1. open-framework Si (Si24), point defect V_{Si}× (site 1 of 3), 36-atom supercell, elemental reference states: MACE-MPA-0 (machine-learned potential) ΔEf 2.47 eV
2. rock-salt CaTe, point defect Caᵢ×, Te-rich limit, 32-atom supercell: MACE-MPA-0 (machine-learned potential) ΔEf 5.88 eV